Q: What does HSE06 give for the H_i-V_N complex in wurtzite gallium nitride (space group P63mc) (charge +1, spin 1/2, about Cs symmetry, nucleus: Ga with 1 H at 1.79 Å and 3 N at 1.90 to 1.93 Å, 3.43 Å from the atom with the most spin) (remark: this charge is never the stable one)?
A: The ⁶⁹Ga quadrupole coupling constant is 55.7 MHz, the η_EFG is 0.22, the net spin within the atom's Voronoi cell is 0.009 electrons, the s-projected spin magnetization within the atom's PAW sphere is 0.003 electrons, the p contribution to the site's PAW-sphere spin magnetisation is 0.005 electrons and the N_d↑ − N_d↓ in the atom's PAW sphere is 0.005 electrons.